DFT results

hydroxylated α-Al2O3(0001), with 15.3 bridging OH per nm², Al atom (in C2H6AlO3; bonded to 2 C and O, and to 2 O of the surface) of the adsorbed product of the step O-AlMe2* + O3 → O-AlMe(CH2-OOOH)* (earlier: AlMe3 monomer binds at O-H and loses Me as CH4), coverage 0.73 per nm² by PBEsol ΔSCF on r2SCAN+rVV10 geometries (remark: its lab check passed, but had no case like this; its calibration, in a metal, may not carry over; the product may have lower forms) → core-level Al 2p3/2 binding energy (from the vacuum level of the adsorbate-free surface, calibrated to one measured line) 77.14 eV
amorphous phosphosilicate with a 1:8 phosphorus-to-silicon atom ratio (represented by Si₃₂P₄O₇₄), one triplet O2 molecule, at one cell's bottleneck, in a ring of 6 Si, 1 P and 7 O atoms, centred 1.99 Å from the nearest atom of the undisturbed glass, closest contact O to O 2.48 Å by transition-state theory on r2SCAN+rVV10 (remark: not checked against measurements; the glass is a bond-switching model; the search can miss sites where the gas takes an electron or reacts; uncertain by an order of magnitude or more; a real film may be far more permeable) → log10 of the permeability in mol/(m s Pa) (that cell's, dilute gas, 25 °C) -29.0, log10 of the permeability in mol/(m s Pa) (that cell's, dilute gas, 200 °C) -23.8, log10 of the permeability in mol/(m s Pa) (that cell's, dilute gas, 400 °C) -21.1, log10 of the permeability in mol/(m s Pa) (that cell's, dilute gas, 900 °C) -18.3
(101)-oriented α-cristobalite SiO₂ with 4.9 single surface silanol groups per square nanometer, etch step (*O)3Si(OH) + H3PO4(g) → (*O)2Si(OH)(OPO(OH)2) + *OH (H3PO4 breaking the Si-O back bond), 1.63 nm² cell by r2SCAN+rVV10 (remark: this method missed its lab check on barriers) → activation barrier (from the adsorbed state) 1.30 eV, transition-state energy (relative to the separated reactants) -0.05 eV, reverse barrier 0.08 eV, overall barrier (largest rise from any state to a later one) 1.30 eV
Ti₂N (space group P4₂/mnm), nickel hopping between interstitial positions by PBEsol on r2SCAN geometries (remark: not checked against measurements) → migration barrier (along [001]) 0.51 eV, migration barrier (in all three dimensions) 2.98 eV, solution energy at the highest saddle (against bulk Ni) 2.95 eV
gas-phase dissociative ionization e⁻ + IrCp(CO)(N2) → IrCp(N2) + CO⁺ + 2 e⁻ by B2GP-PLYP-D3(BJ)//ωB97X-D3(BJ) (remark: not checked against measurements) → thermochemical threshold energy at 0 K 17.12 eV
reaction Co(Cp)* → Co* + (Cp)* on Si-terminated CoSi2(111) precovered with 16.1 Si per nm², 1.12 nm² cell by r2SCAN+rVV10//rev-vdW-DF2 (remark: the same calculation in rev-vdW-DF2 missed its lab check on clean surfaces' barriers) → activation barrier from the adsorbed reactant 1.91 eV, reverse activation barrier from the separately adsorbed products 0.68 eV, energy of the transition state less that on the clean surface, both relative to the gas 0.84 eV
Al-for-Si substitution at the (011) twin boundary of MnP-structure NiSi, 1.51 solute atoms per nm² by r2SCAN (remark: not checked against measurements; the solute's site lies off the boundary plane) → segregation energy from the same sort of site in bulk NiSi (negative if bound) (most stable site) 0.07 eV
H diffusion from a deeper to a shallower site at Al/Ir-terminated IrAl(110), the most weakly bound atom of an adsorbed layer of 9.8 H atoms/nm² (5 per cell), with the others left on the surface, from its most stable site 2.15 to 4.3 Å deep to that up to 2.15 Å deep by rev-vdW-DF2 (remark: not checked against measurements) → overall barrier (without zero-point energy) 0.26 eV, zero-point correction to the barrier -0.03 eV, rate prefactor (300 °C) 9.5e+12 s⁻¹
amorphous InGaZnO4 of low density (5.53 g/cm³), O atom (bonded to 3 In at 2.03 to 2.19 Å), defect-free, quenched sample 4 by LAK on r2SCAN geometries (remark: such values missed their lab check; a learned potential made the glass) → quadrupole coupling C_Q of ¹⁷O -2.62 MHz
bare W(110), reaction MoOCl4 → MoOCl3* + Cl* at a full inhibitor layer of butanethiol (bound by BuSH → C4H9* + S* + ½ H2; 2.7 per nm²), 1.48 nm² cell, gas at 10 Pa by transition-state theory on optB88-vdW//r2SCAN+rVV10 (remark: not checked against measurements; an unconfirmed saddle; the inhibitors move aside, over an unknown barrier; with estimated vibrations) → Arrhenius activation energy of the reaction from the adsorbed state (400 °C) 0.50 eV, log10 of the rate constant of the reaction from the adsorbed state in s⁻¹ (400 °C) 9.5, log10 of the reverse rate constant in s⁻¹ (400 °C) 4.0, log10 of the reaction probability per collision (400 °C) 0.0
clean Si(001)-2x1 with its in-plane lattice constant changed by −1.5%, reaction C (adatom) + Si (top layer) → C (top layer) + Si (adatom) (an adatom's exchange into the top layer), 2.29 nm² cell by rev-vdW-DF2//r2SCAN+rVV10 (remark: not checked against measurements) → reaction energy -0.54 eV
Sc₂RuIn (space group P4/mmm), averaged over orientations, single crystal with fully diffuse surfaces by r2SCAN + spin-orbit coupling + a Boltzmann size-effect model (remark: not checked against measurements; its bulk resistivity comes from a calculation that missed its lab check) → thin-film resistivity at 295 K (5 nm thick) 37.2 μΩ cm, thin-film resistivity at 295 K (10 nm thick) 26.4 μΩ cm, thin-film resistivity at 295 K (20 nm thick) 20.8 μΩ cm, thin-film resistivity at 295 K (50 nm thick) 17.4 μΩ cm
Zn-Zr co-doped wurtzite GaN with 16.7% Zn and 16.7% Zr on the cation sites, stress-free, one quasi-random Ga32Zn8Zr8N48 cell, lowest unconstrained path found for polarization reversal in 48 formula units by r2SCAN+rVV10 (remark: not checked against measurements) → switching barrier 86.9 meV per formula unit
amorphous gallium zinc oxide with an atomic Ga:Zn ratio of 1:1, O atom (bonded to 2 Ga and 1 Zn; to 2 Ga and 2 Zn without the defect; 3.19 Å from the defect) at interstitial H (charge -1; as a hydroxyl; nearest metals Ga at 2.5 Å, Ga at 2.5 Å, Zn at 2.5 Å, Zn at 2.6 Å and Zn at 2.8 Å) by LAK on r2SCAN geometries (remark: such values missed their lab check; a learned potential made the glass; metals trap two of the electrons, and in HSE06 such forms are almost never as stable as charge +1) → quadrupole coupling C_Q of ¹⁷O 4.43 MHz
amorphous In-Ga-Zn-O (In:Ga:Zn = 3:1:1), Zn atom (bonded to 4 O; 2.52 Å from the defect) at interstitial H (charge -1; as a hydroxyl; nearest metals Zn at 2.3 Å, Zn at 2.5 Å, In at 2.5 Å, In at 2.8 Å and Ga at 3.0 Å) by HSE06 on r2SCAN geometries (remark: such values missed their lab check; a learned potential made the glass; metals trap two of the electrons, and in HSE06 such forms are almost never as stable as charge +1; includes a lasting rearrangement of the glass) → quadrupole coupling C_Q of ⁶⁷Zn 29.4 MHz
dissociative electron attachment to gas-phase RhH(PF₃) yielding Rh(PF₃)⁻ + H by B2GP-PLYP-D3(BJ)//ωB97X-D3(BJ) (remark: not checked against measurements) → thermochemical threshold energy at 0 K 1.03 eV
BN (space group F-43m), Cr on B's site, charge +1, 2 unpaired electrons, no free-carrier scattering, 1e20 defects/cm³ by PBEsol (partly with r2SCAN force constants) + T-matrix and Boltzmann transport (remark: the same calculation in r2SCAN missed its lab check on dopants that give free carriers; the defect's scattering is probably a little low; leaves out scattering by the defect's spin or reorientation; from a small supercell, whose images affect the defect strongly) → mean phonon-defect scattering rate from the force-constant change alone (3 THz) 0.24 ns⁻¹, mean phonon-defect scattering rate from the force-constant change alone (4 THz) 0.82 ns⁻¹, mean phonon-defect scattering rate from the force-constant change alone (6 THz) 5.6 ns⁻¹, mean phonon-defect scattering rate from the force-constant change alone (8 THz) 31 ns⁻¹, mean phonon-defect scattering rate from the force-constant change alone (12 THz) 220 ns⁻¹, mean phonon-defect scattering rate from the force-constant change alone (16 THz) 110 ns⁻¹
Hf₀.₅Zr₀.₅O₂ in the antipolar Pbca structure with a cation-site Ce doping level of 6.25%, clamped to the polar phase's (111) plane at -2% biaxial strain, in its own lowest orientation, one quasi-random Hf15Zr15Ce2O64 cell by r2SCAN (remark: not checked against measurements) → shortest edge of the pseudocubic cell 5.028 Å, middle edge of the pseudocubic cell 5.069 Å, longest edge of the pseudocubic cell 5.230 Å
Pt (space group Fm3̄m), freestanding 1.81 nm (111) film, 8 atomic layers by RPBE on rescaled PBEsol geometries → density of states at the Fermi level 2.39 states/(eV atom)
gaseous MoO2EtCl⁻, doublet, anion of: chloro(ethyl)dioxomolybdenum by ωB97X-D3(BJ) → Hirshfeld charge on the Mo atom 0.64 e, Hirshfeld charge on each O atom -0.49 e, Hirshfeld charge on the ethyl ligand -0.29 e, Hirshfeld charge on the Cl atom -0.38 e, Hirshfeld spin population on the Mo atom 0.81, Hirshfeld spin population on each O atom 0.03
gas-phase abstraction Co(tmeda)Cl2 + H → Co(tmeda)Cl + HCl, tmeda: tetramethylethylenediamine by r2SCAN-D4//ωB97X-D3(BJ) (remark: the same calculation in ωB97M-V missed its lab check on transition metals' reaction enthalpies) → reaction enthalpy at 298 K -20.7 kJ/mol
polar o-ZrO₂ with 12.5% of the cations replaced by Gd and 3.12% of the O sites left vacant as compensation, (111) film at 0% biaxial strain, one quasi-random Zr28Gd4O62 cell by r2SCAN (remark: not checked against measurements; a more distorted form of the stress-free polar phase is lower) → mean static permittivity (at fixed strain) 27.1, static permittivity normal to the film (at fixed strain) 25.7, mean optical permittivity 4.86, static permittivity along the long axis a (at fixed strain) 21.4, static permittivity along b (at fixed strain) 27.3, static permittivity along the polar axis c (at fixed strain) 32.5
1L-SnSe in the SnS-type phase, at +4% strain along the zigzag axis with the other axis held, relaxed from a polar start by HSE06 on r2SCAN+rVV10 geometries (remark: not checked against measurements) → valence band maximum relative to the vacuum above (at 0.78 of the way from Γ to X) -5.026 eV, conduction band minimum relative to the vacuum above (at 0.80 of the way from Γ to X) -3.280 eV
a shorted capacitor of wurtzite Al0.67Sc0.33N (0001) between Al(111) electrodes, 8 cation planes thick, ordered alloy with zigzag chains of the rarer cation, fcc Al strained to fit the film, abrupt single-domain model, with 1/3 O added for each outermost cation at its top interface, polarized toward the top interface by r2SCAN+rVV10 (remark: the same calculation in HSE06 missed its lab check; an electrode reconstructed) → electron barrier (interface that the polarization points away from) 0.90 eV, electron barrier (interface that the polarization points toward) 0.77 eV, hole barrier (interface that the polarization points away from) 2.39 eV, hole barrier (interface that the polarization points toward) 2.52 eV